Computed values

crystal & symmetry & functional & small-sphere absorption in water over the 400–700 nm range [μm²/μm³] & small-sphere absorption in water over the 700–1350 nm range [μm²/μm³] \\
\hline
MgZr3Pd12 & P4/mmm & r2SCAN & 9.0 & 2.0 \\
L12 AlHf$_3$ & - & r2SCAN & 13 & 4.1 \\
Au$_4$Hf$_3$Ge$_2$ & P-62m & r2SCAN & 8.9 & 5.0 \\
Mg2Pd5Sb2 & P4/mmm & r2SCAN & 18 & 3.7 \\